First-principles data

Cd7HgSe7Te (P3m1, no. 156) by HSE → theoretical minimum direct band gap 0.636 eV
CaIn2O4 (Fd-3m) by GGA-PBEsol → formation energy per atom -2.09 eV per atom
Ti6Al2O (P-3m1, no. 164) by DFT-LDA → mean atomic volume 14.2 Å³ per atom
LiNi5 (Cmmm) by GGA-PBEsol → mean atomic volume 10.4 Å³ per atom
Ni3AuO (Pm-3m) by GGA-PBEsol (remark: without LO-TO splitting) → highest-frequency Γ mode without LO–TO splitting 527 cm⁻¹
TiVSn2S8 (P2/m, no. 10), +1% biaxial strain in the (001) plane by PBEsol+DMFT → largest persistent d-electron local moment in the paramagnet 0.913 μB, largest equal-time local magnetic moment of any d shell 1.872 μB, quasi-particle mass in units of the bare band mass 1.769
LaAgC (P4/nmm, no. 129), on the lattice of LaAgO by HSE → theoretical band gap 0.00 eV
PdCu8 (I4/mmm, no. 139) by r²SCAN (remark: doubtful: the k-mesh, or the interpolation on it, may be too coarse) → D(E) averaged from about 0.2 eV below to about 0.2 eV above EF 0.282 states/eV per atom
Cs4Ca2Cl4IBr3 (Amm2), -0.5% uniaxial strain along [010] by r²SCAN → theoretical minimum direct band gap 5.083 eV
CsLaPbF6 (P31c, no. 159), P3 order with 100% unlike pairs by r²SCAN → mean atomic volume 17.4 Å³ per atom
CeNi (Cmcm) by r2SCAN+rVV10 → D(E) averaged from about 0.2 eV below to about 0.2 eV above EF 2.047 states/eV per atom, avg. Fermi velocity vF 1.639 10⁵ m/s
MoP2 (molybdenum diphosphide) (Cmc21, no. 36), +1.5% uniaxial strain along [100] by r²SCAN → maximum first-shell bond length around phosphorus 2.159 Å, average transverse strain -0.323 %
C7H8S (P21), +3.6% biaxial strain in the (010) plane, other dimensions held by SCC-DFTB+LJ (tight binding) → theoretical minimum direct band gap 4.408 eV
InBi (indium bismuthide) (P4/nmm, no. 129), +4.5% biaxial strain in the (100) plane, other dimensions held by WC → D(E) averaged from about 0.2 eV below to about 0.2 eV above EF 0.311 states/eV per atom
CN (Pnnm), at 4 GPa by PET-OMAD-S+D3(BJ) (machine-learned potential) → mean atomic volume 6.0 Å³ per atom
LaInSe3 (R3m, no. 160) by PET-OMAD-S+D3(BJ) (machine-learned potential) → mean atomic volume 28.7 Å³ per atom